Simulation summary

Within MACE-MPA-0 (machine-learned potential), Ni2GaS3 (nickel gallium sulfide) (Cc, No. 9) is found to have a Hill shear modulus of 26.62 GPa, a Hill Young's modulus E_H of 71.76 GPa, a VRH Poisson's ratio of 0.348, a longitudinal wave velocity of the polycrystalline aggregate of 5.060 km/s, a transverse wave speed c_T in a polycrystalline solid of 2.444 km/s and a Debye temperature derived from elastic moduli of 314.5 K.